DFT results

Compound  Symmetry  System  Functional  Remark  Result
low-cristobalite SiO2(101) (single-silanol coverage: 4.9 nm⁻²)  -  band of the bend of CH bonded to two C and Ru (the 5th highest in wavenumber of 6 such; 2 modes per cell) at the reacting site before the step O-Ru(C5H5)(CO)2* + H2O → O-Ru(OH)(CO)2* + CpH (earlier: RuCpEt(CO)2 binds at O-H and loses Et as C2H6), cell covering 1.6 square nanometres  rev-vdW-DF2  such values missed their lab check in r2SCAN+rVV10  intensity-weighted mean harmonic frequency 920 cm-1
aqueous cleavage of the Ti-N bond of Ti(OH)3-NHTi(OH)3 (a cluster model of the oxidised surface of a nitride of Ti) by oxalic acid  -  microsolvated by 3 extra waters, 1 mol/L etchant, metal binds the entering ligand first  ωB97M-V/SMD//B3LYP-D4  this method missed its lab check; the change with temperature is unreliable; the metal has fewer neighbors than in many solids, so may react far more easily than its film; the metal may hold too few waters; ωB97M-V's barriers on metals are below measured ones; forms with a further bridge, which can be much lower, were left out  activation free energy at 80 °C (largest rise from the reactants or any earlier minimum) 33.6 kJ/mol; lg(k/s⁻¹) per bond from Eyring theory at 80 °C and c(etchant) = 1 mol/L 7.9
Si-I  -  chromium–gold complex (Cr(i)–Au(Si)), charge +1, spin 1, about C3v symmetry, nucleus: Si with 3 Si at 2.33 Å and 1 Au at 2.36 Å, 4.95 Å from the atom with the most spin  HSE  may be spin-contaminated; the isotropic part lacks core polarization  ²⁹Si Fermi contact term 11.3 MHz; axial component b of the ²⁹Si hyperfine tensor (A∥ = a + 2b) 11.6 MHz
transition state of the gas-phase silylation Ni(Me-amd)2 + Si2H6 → Ni(Me-amd)(SiH3) + SiH3N(C(CH3)(NCH3))(CH3)  -  singlet path, step 1 of 2; Me-amd: N,N'-dimethylacetamidinate  ωB97X-D3(BJ)  spin-contaminated  abs(ν_imag) 168 cm-1; internuclear distance R(Ni–Si) of the additional bond between the two reactant fragments 2.44 Å; Mayer bond order for the additional inter-reactant Ni-Si bond 0.41; sum of Hirshfeld atomic charges Σq over the fragment from reactant 1 0.08 e; magnitude of the summed atomic spin populations of the first reactant 0.07
OH-terminated amorphous InGaZnO4 (6.9 OH nm⁻²)  -  band of the antisymmetric deformation of CH3 bonded to Si (4 modes per cell) at the reacting site after the step O-H* + O-SiMe2(NMe2)* → (O)2SiMe2* + HNMe2 (earlier: SiMe2(NMe2)2 binds at O-H and loses NMe2 as HNMe2), cell covering 1.2 square nanometres  rev-vdW-DF2  not checked against measurements; one small patch, and a learned potential made the glass; the product may have lower forms  IR band intensity per simulation cell (electric field along the surface normal) 2.1 km/mol
amorphous In-Zn mixed oxide with a molar In-to-Zn ratio of 1:3  -  O atom (bonded to 4 Zn; 3.25 Å from the defect) at an O vacancy (charge 0; the missing O was bonded to 1 In and 3 Zn; nearest metals Zn at 1.8 Å, Zn at 1.9 Å, In at 2.2 Å, Zn at 2.8 Å and Zn at 3.4 Å)  HSE06 on r2SCAN geometries  such values missed their lab check; a learned potential made the glass  oxygen-17 quadrupolar coupling C_Q -1.59 MHz
ZnEt2 adsorbed on GaN(0001), with three Cl for every four top Ga atoms  -  molecularly adsorbed at 0.95 per nm²  r2SCAN+rVV10  not checked against measurements; the slab has an unscreened polarization field  adsorption energy (negative if bound) -0.47 eV
fcc Cu Σ5(210)[001] symmetric tilt grain boundary with substitutional Pb  -  one Pb atom per 0.14 nm² of GB area, tension normal to the GB at 0 K, lateral lattice parameters fixed, 30-site bicrystal, minimum width 3.6 Å, GB spacing 12 Å, strain relative to the length of the clean bicrystal  r²SCAN  not fully relaxed  maximum void radius (center to nearest nucleus) at 27% strain 3.1 Å; greatest lateral slip between neighboring atoms at 27% applied strain 2.5 Å
bare Mo(110)  -  surface Mo atom (bonded to 10 Mo, and to Br of the adsorbate; level with the adsorbate-free surface's top heavy atom; one of 4 alike) beside reacted TiBr4 (split into Br2Ti (on Mo) and 2 × Br (on Mo)), coverage 0.89 per nm²  r2SCAN+rVV10  other products may be lower  lower end of the Mo–Mo bond-length range 2.66 Å; largest bonded Mo–Mo distance 3.16 Å; interatomic distance of the Mo-Br bond (substrate to adsorbate) 2.69 Å
initially bare W(110), then modified (added H: 4.7 per nm²)  -  recoil ejection of WH from the surface, kick along the outward normal to the group WH as a whole with ligands that it shared with its neighbours, which has 10 W-W, 1 W-H and 2 H-W bonds to the surface and whose W lies 1.11 Å below the highest atom, 0.85 nm² cell at 0 K  RPBE on r2SCAN geometries  the same calculation in r2SCAN missed its lab check on differences between elements' cohesive energies  ΔE for removal of neutral WH to infinity (all atoms frozen) 9.75 eV
monoclinic ZrO2  -  chlorine incorporated on the oxygen sublattice (Cl(O)), O site in a shell of 3 Zr, mean radius 2.09 Å, charge states +3 and +2 with net moments of 0 μB and 1 μB respectively, the +2 state being metastable  DD-r2SCAN  it has rearranged away from the named sites; the same atoms are lower as another defect; one charge is never the lowest (negative U); such values missed their lab check  photon energy of vertical emission on electron capture at charge +3, if radiative 1.44 eV
one F atom on free-standing monolayer 1H-WS2 with one S vacancy in the upper face  -  -  r2SCAN+rVV10  barely checked against measurements  binding energy at the most stable site (relative to the free atom, positive if bound) 4.16 eV; deepest-site binding energy relative to ½ F2 (negative if favourable) -3.31 eV; energy relative to an adatom on the pristine sheet, at its deepest site -2.84 eV
GaP  F-43m, cubic  primary knock-on phosphorus atom, single 17.2 eV recoil along [0.17 -1 0.01] in a 144-atom cell at 0 K, 4-fold Ga coordination, launched 48° from the vector to a bonded neighbour, initial line of flight passing 1.6 Å from the Ga atom 4.2 Å ahead  RPBE on r2SCAN geometries  not checked against measurements  highest potential energy of any trajectory frame, referenced to the ideal crystal 12.22 eV
anatase TiO2 supercell of 8 formula units with 2 La and 1 W substituting for Ti  -  relaxed to zero stress, lowest-energy configuration sampled, SG P1  r2SCAN+rVV10  not checked against measurements; the anatase cell is probably only metastable; the anatase cell is partly reconstructed; another form of the cell is lower in this method  fractional contribution of titanium to the conduction band edge 0.43; fractional contribution of tungsten to the conduction band edge 0.40; fractional contribution of oxygen to the conduction band edge 0.17
Si-N bond breaking by HF(aq) in SiCN modeled as a SiF3-NHSi(CH3)3 cluster  -  with 3 extra explicit water molecules and 1 M etchant, via an associative route  LC-ωPBE-D3(BJ)/SMD//B3LYP-D4  this method missed its lab check; in ωB97M-V/SMD it lies below a neighboring minimum, so is no barrier from that side  ΔG‡(TS2, H transfer) measured from the separated reactants at 25 °C -0.6 kJ/mol
pristine monoclinic HfO2(001)  -  Mo atom (bonded to 6 F, and to O of the surface) of intact adsorbed MoF6, at a coverage of 0.95/nm²  PBEsol ΔSCF on r2SCAN+rVV10 geometries  not checked against measurements; the surface is metastable, as it has a lower form; partly dissociated, with a bond stretched by over 18%; at best metastable, as a reacted form is lower; a bond of the surface opens; less sure, as electrons probably drifted into a level that the hole pulls down; less sure for a transition metal in a compound  XPS chemical shift of Mo 3d5/2 vs. Mo bonded to 6 F in MoF6(g) -3.36 eV